First-principles data

compound; space group; case; theory; remark; result
Co4AlSiO8; F-43m; +1.2% uniaxial strain along [111]; PET-OMat-S (machine-learned potential); -; cell volume per atom 10.0 Å^3/atom
FeSbSe4; -; sheet; PBEsol; not the ground state; net magnetic moment μ 0.26 μ_B/atom